Computed values

Compound	Space group	Method	Result
monoclinic CoSe2Cl2	P2/m	r2SCAN+rVV10	calculated E_gap 0.0 eV
orthorhombic AgBiSeCl2	Cmcm	r2SCAN+D4	density 6.14 g/cc; energy relative to competing phases -3 meV atom⁻¹
rhombohedral InGeTe3	R-3	a calculation of effective masses (r2SCAN on HSE06's structure, without spin-orbit coupling)	hole effective mass in the lightest direction 0.534 m_e; largest principal effective mass of holes 9.338 m_e; energy separation to the next band at the valence band maximum 0.19 eV; max(⟨m_e*⟩, ⟨m_h*⟩) 0.78 m_e
tetragonal CsCoRuAs2 (cesium cobalt ruthenium arsenide)	I-4m2	r2SCAN	volume 23 Å³ per atom
rhombohedral KAg4Sb2 (potassium silver antimonide)	R-3m	r2SCAN	magnetic moment 0.0 μB per atom
tetragonal LaSb2O4I	P4/mmm	r2SCAN+rVV10	volume 18 Å³ per atom
half-Heusler ZrNiBi	-	r2SCAN	electrical resistivity of a square nanowire 8 nm wide at 300 K (r2SCAN) 61.5 μΩ cm
hexagonal Hf2N2Se	P63/mmc	a calculation of effective masses (r2SCAN on HSE06's structure, without spin-orbit coupling)	avg. m_h* 0.46 m_e; conduction-band density of states effective mass 0.72 m_e; lightest principal electron mass 0.36 m_e; maximum directional electron effective mass 0.72 m_e; CB to CB+1 separation ΔE at the CBM k-point 0.79 eV; DOS effective mass m_d* for holes 0.47 m_e